interstitially incorporated H close to where the SiO$_2$ film meets the 4H-SiC(11-20) substrate (4H-SiC side of interface 1, 1.5 Å deep, C_1Si_1 in the +1 state, Si_2 in the -1 state) was studied in HISS (remark: one site in one model; shallow levels aren't counted), where its stable charge state at the VBM of 4H-SiC equals 1 e and its stable charge q for a Fermi energy at the 4H-SiC conduction-band edge equals -1 e.